{"compound": "Nb₃Mo", "space_group": "Fm3̄m", "method": "MACE-MPA-0 (machine-learned potential)", "atomic volume [A^3/atom]": 17.5}
{"compound": "YVSe4", "space_group": "P3m1", "method": "PBE+D3(BJ)", "remark": "doubtful", "atomic volume [A^3/atom]": 22.7}
{"compound": "CdHg₅Te₆", "space_group": "P31m", "method": "GGA-PBEsol", "Voigt–Reuss–Hill shear modulus [GPa]": 13.49, "modulus of elasticity (Hill average) [GPa]": 36.50, "C11 [GPa]": 60.21, "C12 [GPa]": 35.31, "C13 [GPa]": 27.31, "C33 [GPa]": 72.36}
{"compound": "YMg₂", "space_group": "P6₃/mmc", "method": "MACE-MPA-0 (machine-learned potential)", "remark": "without LO-TO splitting", "top zone-centre optical mode [cm⁻¹]": 285}
{"compound": "ZrPtS4", "system": "sheet, +1.6% uniaxial strain along a shortest lattice vector, other dimensions held", "method": "GFN1-xTB (tight binding)", "energy relative to the unstrained structure [meV/atom]": 1.796, "uniaxial stress (tension positive) [N/m]": 0.960}
{"compound": "8H-SiC", "space_group": "P6₃mc", "system": "uniaxial [112̄0] strain of +1.5%", "method": "optB86b-vdW", "calculated direct band gap [eV]": 2.868, "lab value": "unstrained SiC (3C, F-43m): smallest direct gap = 6.0 eV (298 K)"}
{"compound": "Bi₂O₃", "space_group": "P3̄m1", "method": "LDA", "electron effective mass m* [m0]": 0.27}
{"compound": "Pd₃AgCuIn", "space_group": "P6̄m2", "system": "at 2.5 gigapascals", "method": "r²SCAN", "density of states N(E) averaged over approximately EF ± 0.2 eV [states/eV per atom]": 0.338}
{"compound": "Cu2O", "space_group": "Pn-3m", "system": "+6.75% shear strain between [001] and [110]", "method": "rigid-ion Morse (force field)", "remark": "without LO-TO splitting", "top zone-centre optical mode [cm⁻¹]": 707, "lab value": "unstrained Cu2O (Pn-3m): highest zone-centre phonon = 79 meV (Γ4- (Γ15-) mode)"}
{"compound": "TaVSe5", "space_group": "I4mm", "system": "at 2 GPa", "method": "CHGNet 0.3.0 (machine-learned potential)", "atomic volume [A^3/atom]": 36.4}
{"compound": "K₆Cl₅I", "space_group": "Cmmm", "method": "GGA-PBEsol", "calculated direct band gap [eV]": 4.512}
{"compound": "MgCo₃O₄", "space_group": "Amm2", "method": "PET-OMat-S (machine-learned potential)", "remark": "not the ground state", "Voigt–Reuss–Hill shear modulus [GPa]": 27.60, "modulus of elasticity (Hill average) [GPa]": 76.61, "Poisson's ratio (Voigt–Reuss–Hill average)": 0.388, "polycrystalline P-wave velocity [km/s]": 5.941, "polycrystalline transverse sound velocity [km/s]": 2.542, "θD from elastic constants [K]": 364.8}
{"compound": "LaCo₅Ga", "space_group": "P6₃/mmc", "method": "GGA-PBE", "a [angstrom]": 4.855, "unit-cell parameter c [angstrom]": 19.68}
{"compound": "ferroelectric LiNbO₃", "method": "HSE06@PBE", "calculated energy gap [eV]": 5.46, "lab value": "band gap = 4.0 eV (approximate value)"}
{"compound": "Lu₂GaAlO₆", "space_group": "R3", "method": "GGA-PBE", "calculated direct band gap [eV]": 4.170}
{"compound": "Nb2CN", "space_group": "Pmmn", "method": "PET-OMat-S (machine-learned potential)", "atomic volume [A^3/atom]": 11.3}
{"compound": "Pb₂MgMoO₆", "space_group": "I4/m", "method": "GGA-PBE", "a [angstrom]": 5.641, "unit-cell parameter c [angstrom]": 8.113, "ρ [g/cm^3]": 8.112, "mean nearest-neighbour distance [angstrom]": 2.091, "shortest distance between lead and a neighbouring atom [angstrom]": 2.623}
{"compound": "La₂Ag₄CdGa", "space_group": "R3̄m", "method": "GGA-PBE", "density of states N(E) averaged over approximately EF ± 0.2 eV [states/eV per atom]": 0.535}
{"compound": "Zr₃Ag₃Zn₂", "space_group": "Pmm2", "method": "LDA", "remark": "doubtful: it includes the strain energy of another functional's geometry", "formation energy [eV atom⁻¹]": -0.05}
{"compound": "CoPt₃GeSi₃", "space_group": "Pm", "system": "ε = +1.5% along [100], all other strain components zero", "method": "revPBE", "density of states N(E) averaged over approximately EF ± 0.2 eV [states/eV per atom]": 0.305}
{"compound": "CuNi₃O₄", "space_group": "Fmmm", "method": "rev-vdW-DF2", "maximum atom-resolved spin moment [Bohr magnetons]": 1.197}
{"compound": "HfTe₂", "space_group": "P3̄m1", "method": "r²SCAN", "density of states N(E) averaged over approximately EF ± 0.2 eV [states/eV per atom]": 0.226, "mean carrier speed at the Fermi energy [10⁵ m/s]": 4.690}
{"compound": "marcasite RuP₂", "system": "uniaxial [100] strain of +1%", "method": "GGA-PBEsol", "remark": "without LO-TO splitting", "top zone-centre optical mode [cm⁻¹]": 506}
{"compound": "Sn₄C₉Si₃", "space_group": "P3m1", "method": "r²SCAN", "atomic volume [A^3/atom]": 13.2}
{"compound": "CsGeI₂Br", "space_group": "P4/mmm", "method": "r2SCAN+D3(BJ)", "formation energy [eV atom⁻¹]": -1.22}
{"compound": "WSSe", "system": "sheet, +0.75% biaxial strain in its plane", "method": "GGA-PBEsol", "minimum optical phonon frequency ω_min at the Γ point (imaginary modes negative) [cm⁻¹]": 201.6}
{"compound": "LiMnO₂", "space_group": "P1̄", "system": "-1.5% isotropic strain within the (001) plane", "method": "r²SCAN", "net magnetization [Bohr magnetons per atom]": 0.00}
{"compound": "Li₃Ni₂O₂F₃", "space_group": "I4/mmm", "method": "r²SCAN", "net magnetization [Bohr magnetons per atom]": 0.00}
{"compound": "HfNb4N5", "space_group": "Immm", "system": "at 5 GPa", "method": "GGA-PBE", "density of states N(E) averaged over approximately EF ± 0.2 eV [states/eV per atom]": 0.344}
{"compound": "ordered Cd₀.₅Hg₀.₅S", "space_group": "P3m1", "system": "+2.4% isotropic strain within the (101̄0) plane", "method": "Stillinger-Weber (force field)", "energy relative to the unstrained structure [meV/atom]": 10.50, "average in-plane normal stress (+ tensile, − compressive) [GPa]": 2.767}
{"compound": "Mg2SO", "space_group": "P4/mmm", "system": "-1% biaxial strain in the (001) plane", "method": "HSE06@PBE", "calculated energy gap [eV]": 4.68}
{"compound": "Al₅BN₆", "space_group": "P3m1", "method": "LDA", "formation energy [eV atom⁻¹]": -1.49}